Formula & Symmetry & Case & Functional & Energy relative to the unstrained cell [meV/atom] & Mean in-plane stress, positive in tension [GPa] \\
\hline
2H-YCuO2 & P63/mmc & +1% biaxial strain in the (0001) plane, other dimensions held & r2SCAN+rVV10 & 2.459 & 2.543 \\